crystal, space group, case, functional, remark, result
hexagonal TaN, "P-6m2, #187", "(10-10) cleavage through a layer of interstitial B, WC-type lattice, B density 2.95 nm⁻² or 1 in 4 primitive plane cells, charge-neutral cell, cut between atomic layers 1.70 Å apart, exposing N on one side and Ta on the other", r2SCAN, r2SCAN probably overstates the clean faces' magnetism, traction (at a rigid opening of 0.25 Å) 52.5 GPa; traction (at a rigid opening of 0.45 Å) 59.1 GPa; traction (at a rigid opening of 0.65 Å) 53.0 GPa; traction (at a rigid opening of 0.9 Å) 36.4 GPa; traction (at a rigid opening of 1.4 Å) 11.4 GPa; traction (at a rigid opening of 2.2 Å) 2.06 GPa
cubic Mo, "Im-3m, #229", "(100) cleavage with Pd replacing Mo atoms at the fracture plane, Pd coverage 2.52 atoms nm⁻² or 1 per 4 primitive 1×1 cells, no net cell charge, cleavage through a 1.58 Å interlayer gap", r2SCAN, r2SCAN probably overstates the clean faces' magnetism, traction (at a rigid opening of 0.25 Å) 25.7 GPa; traction (at a rigid opening of 0.45 Å) 34.7 GPa; traction (at a rigid opening of 0.65 Å) 37.3 GPa; traction (at a rigid opening of 0.9 Å) 35.1 GPa; traction (at a rigid opening of 1.4 Å) 25.3 GPa; traction (at a rigid opening of 2.2 Å) 11.3 GPa
cubic CoAl, "Pm-3m, #221", "decohesion between adjacent (110) planes, interlayer spacing 1.99 Å at the cut, mixed Co/Al termination on both faces", r2SCAN, "alternating moments, which are left out, would lower it", traction (at a rigid opening of 1.05 Å) 26.2 GPa; traction (at a rigid opening of 1.4 Å) 17.1 GPa; traction (at a rigid opening of 1.9 Å) 8.79 GPa; traction (at a rigid opening of 2.6 Å) 2.85 GPa; traction (at a rigid opening of 3.6 Å) 0.71 GPa
tetragonal MoSi2, "I4/mmm, #139", "(001) cleavage with Si replacing Mo atoms at the fracture plane, C11b structure, 2.44 Si/nm² or 1 Si per 4 primitive surface cells, neutral cell, separation across a 1.33 Å gap, both halves Si-terminated", r2SCAN, -, traction (at a rigid opening of 0.25 Å) 23.4 GPa; traction (at a rigid opening of 0.45 Å) 28.4 GPa; traction (at a rigid opening of 0.52 Å) 28.7 GPa; traction (at a rigid opening of 0.65 Å) 28.0 GPa; traction (at a rigid opening of 0.9 Å) 24.8 GPa; traction (at a rigid opening of 1.4 Å) 14.3 GPa
TaAl3, I4/mmm, "cleavage on the (101) plane, D022 structure, cut between atomic planes 0.87 Å apart, with Al outermost on both sides", r2SCAN, r2SCAN probably overstates the clean faces' magnetism, traction (at a rigid opening of 1.05 Å) 24.4 GPa; traction (at a rigid opening of 1.4 Å) 18.0 GPa; traction (at a rigid opening of 1.9 Å) 10.2 GPa; traction (at a rigid opening of 2.6 Å) 4.74 GPa; traction (at a rigid opening of 3.6 Å) 1.40 GPa
hexagonal Os, "P63/mmc, #194", "decohesion between adjacent (10-10) planes, bulk interplanar distance at the cut d = 1.58 Å", r2SCAN, r2SCAN probably overstates the clean faces' magnetism, traction (at a rigid opening of 1.05 Å) 40.9 GPa; traction (at a rigid opening of 1.4 Å) 27.4 GPa; traction (at a rigid opening of 1.9 Å) 12.9 GPa; traction (at a rigid opening of 2.6 Å) 4.40 GPa; traction (at a rigid opening of 3.6 Å) 1.06 GPa